At the HSE06 level, HfMn2Sb2 (space group I4/mmm) shows a bulk modulus of 79 GPa.